InGaZnO4 (amorphous), Ga atom (bonded to 4 O; 3.58 Å from the defect) at an O vacancy holding one H (charge +1; as H on metal; the missing O was bonded to 1 In, 1 Ga and 2 Zn; nearest metals Zn at 2.1 Å, Ga at 2.1 Å, In at 2.1 Å, Zn at 2.3 Å and Zn at 3.3 Å)
functional: LAK on r2SCAN geometries
remark: such values missed their lab check; a learned potential made the glass
⁷¹Ga quadrupole coupling constant (C_Q): 16.4 MHz

4H-SiC [P63mc], O on C's site next to a vacancy of C, 4H polytype, charge -1, spin 1/2, on the hexagonal site of C and the quasi-cubic site of C, about Cs symmetry, nucleus: Si with 2 C at 2.19 to 2.20 Å and 3 Si at 2.30 to 2.42 Å, with the most spin
functional: r2SCAN on HSE06 geometries
site spin magnetisation (Voronoi-cell integration): 0.165 electrons

the reaction CH3NCH2* → CH2NCH2* + H* on Al/Co-terminated CoAl(110)
functional: rev-vdW-DF2
remark: not checked against measurements
ΔE_rxn (species adsorbed separately): -0.06 eV

dissociative electron ionisation of an isolated IrOCl2 molecule giving neutral IrCl2, O⁺ and 2 outgoing electrons
functional: PBE0-D3(BJ)//ωB97X-D3(BJ)
remark: not checked against measurements
0 K thermochemical limit for the reaction: 18.06 eV